With DFT (PBEsol), we obtain for AsKNaRb (space group P63mc, hexagonal) an imaginary part of the refractive index at 193 nm of 0.643.